Formula	Space group	Method	Result
Fe2AlGe	#123	r²SCAN	4p-projected electron count per Ge site in the occupied bands 2.9; normalized first moment of the occupied Ge 4p projected density of states about E_F -4.87 eV
Rb4TlCu3F12	Im-3m	r²SCAN+U	3d-projected electron count per Cu site in the occupied bands 9.1; mean energy of the filled copper 3d states measured from the valence band edge -3.84 eV; 2p-projected electron count per F site in the occupied bands 5.7; mean energy of the filled fluorine 2p states measured from the valence band edge -3.75 eV
CsCoBr3	#12	r²SCAN+U+rVV10	energy above the convex hull 34 meV per atom; density 4.23 g/cc
YSbO2S	#11	r²SCAN shifted to the HSE06 gap	energy at which direct absorption first reaches 1 per micrometre 3.57 eV; calculated E_onset − E_g 0.75 eV; energy at which direct absorption first reaches 10 per micrometre 3.83 eV; direct optical absorption coefficient α at λ = 589 nm 0.00 per μm; ideal PCE at 0.5 μm absorber thickness (direct transitions only) 0.8 %